Simulation summary

* ordered Mg0.8Hg0.2Se in I-4m2: DD-r2SCANH with spin-orbit coupling excess of the least direct gap over the band gap by DD-r2SCANH 0.00 eV
* ordered Ga0.75Al0.25P in P-43m: DD-r2SCANH with spin-orbit coupling excess of the least direct gap over the band gap by DD-r2SCANH 0.04 eV
* Pb2WO5 in C2/m: DD-r2SCANH with spin-orbit coupling excess of the least direct gap over the band gap by DD-r2SCANH 0.41 eV
* wolframite-type MgMoO4: DD-r2SCANH with spin-orbit coupling excess of the least direct gap over the band gap by DD-r2SCANH 0.01 eV
* zinc-blende BeSe in F-43m: DD-r2SCANH with spin-orbit coupling excess of the least direct gap over the band gap by DD-r2SCANH 2.02 eV
* GaAl3As4 in P-43m: DD-r2SCANH with spin-orbit coupling excess of the least direct gap over the band gap by DD-r2SCANH 0.18 eV
* kyawthuite (BiSbO4) in C2/c: DD-r2SCANH with spin-orbit coupling excess of the least direct gap over the band gap by DD-r2SCANH 0.09 eV
* CaRh2O4 in Pnma: DD-r2SCANH with spin-orbit coupling excess of the least direct gap over the band gap by DD-r2SCANH 0.02 eV
* GeC6As2H18Cl4 in P21/c: DD-r2SCANH with spin-orbit coupling excess of the least direct gap over the band gap by DD-r2SCANH 0.08 eV
* Ag3TaS4 in P-43m: DD-r2SCANH with spin-orbit coupling excess of the least direct gap over the band gap by DD-r2SCANH 0.56 eV
* Cd2Ti3O8 in C2/m: DD-r2SCANH with spin-orbit coupling excess of the least direct gap over the band gap by DD-r2SCANH 0.12 eV
* alpha-AgSbS2 in C2/c: DD-r2SCANH with spin-orbit coupling excess of the least direct gap over the band gap by DD-r2SCANH 0.18 eV
* Mg3In2S6 in C2/m: DD-r2SCANH with spin-orbit coupling excess of the least direct gap over the band gap by DD-r2SCANH 0.37 eV
* K4SCl2 in I41/amd: DD-r2SCANH excess of the least direct gap over the band gap by DD-r2SCANH 0.08 eV
* Ag2SnSe3 in Cc: DD-r2SCANH with spin-orbit coupling excess of the least direct gap over the band gap by DD-r2SCANH 0.05 eV
* Lu4Zr3O12 in P-1: DD-r2SCANH with spin-orbit coupling excess of the least direct gap over the band gap by DD-r2SCANH 0.11 eV
* BaZnOS in Cmcm: DD-r2SCANH with spin-orbit coupling excess of the least direct gap over the band gap by DD-r2SCANH 0.49 eV
* Ag4CdGe2S7 in Cc: DD-r2SCANH with spin-orbit coupling excess of the least direct gap over the band gap by DD-r2SCANH 0.06 eV
* Lu3SbO7 in Cmcm: DD-r2SCANH with spin-orbit coupling excess of the least direct gap over the band gap by DD-r2SCANH 0.27 eV
* Ba2HfO4 in Pbam: DD-r2SCANH with spin-orbit coupling excess of the least direct gap over the band gap by DD-r2SCANH 0.06 eV
* ordered Sc0.5Ga0.5N in Pna21: DD-r2SCANH with spin-orbit coupling excess of the least direct gap over the band gap by DD-r2SCANH 0.00 eV
* double perovskite Ba2MgUO6: DD-r2SCANH with spin-orbit coupling excess of the least direct gap over the band gap by DD-r2SCANH 0.01 eV
* kesterite-type Cu2ZnGeS4: DD-r2SCANH with spin-orbit coupling excess of the least direct gap over the band gap by DD-r2SCANH 0.00 eV
* Ag2S in Cmcm: DD-r2SCANH with spin-orbit coupling excess of the least direct gap over the band gap by DD-r2SCANH 0.15 eV
* LiC5O4NH8 in P1: DD-r2SCANH excess of the least direct gap over the band gap by DD-r2SCANH 0.00 eV
* CdBe4Te5 in I-4: DD-r2SCANH with spin-orbit coupling excess of the least direct gap over the band gap by DD-r2SCANH 0.68 eV
* Ag2CdIn2S5 in I-42d: DD-r2SCANH with spin-orbit coupling excess of the least direct gap over the band gap by DD-r2SCANH 0.00 eV
* delafossite AgScO2: DD-r2SCANH with spin-orbit coupling excess of the least direct gap over the band gap by DD-r2SCANH 0.67 eV
* Cu2B2SeS3 in C2: DD-r2SCANH with spin-orbit coupling excess of the least direct gap over the band gap by DD-r2SCANH 0.00 eV
* ErSF in P4/nmm: DD-r2SCANH (remark: 4f levels left out) excess of the least direct gap over the band gap by DD-r2SCANH 0.00 eV
* CaYAlO4 in Cmcm: DD-r2SCANH with spin-orbit coupling excess of the least direct gap over the band gap by DD-r2SCANH 0.00 eV
* Ag2MgGeSe4 in I-4: DD-r2SCANH with spin-orbit coupling excess of the least direct gap over the band gap by DD-r2SCANH 0.00 eV